First-principles data

Crystal; Space group; System; Method; Remark; Result
Li2Cu2SiTe3Se; Cm; H interstitial (H_i); a hydrogen-like model (on r2SCAN's band mass); a hydrogen-like estimate; "defect's donor level, below the conduction-band bottom 0.04 eV; defect's deepest level, from the nearer band edge 0.04 eV"
YSc2AlO6; Cmc21; Cu interstitial (Cu_i); r2SCAN, against HSE06's band edges; -; "defect's donor level, below the conduction-band bottom 1.08 eV; defect's acceptor level, above the valence-band top 4.99 eV; defect's deepest level, from the nearer band edge 2.11 eV"
CuAlSi2As4; I-4; H interstitial (H_i); r2SCAN, against HSE06's band edges; -; "defect's donor level, below the conduction-band bottom 0.75 eV; defect's acceptor level, above the valence-band top 0.66 eV; defect's deepest level, from the nearer band edge 0.66 eV; formation energy of interstitial H⁺ at the valence-band top 1.21 eV"
cinnabar-type mercury selenide; -; H interstitial (H_i); r2SCAN+rVV10, against HSE06's band edges; -; "defect's donor level, below the conduction-band bottom 0.09 eV; defect's acceptor level, above the valence-band top 1.33 eV; defect's deepest level, from the nearer band edge 0.09 eV"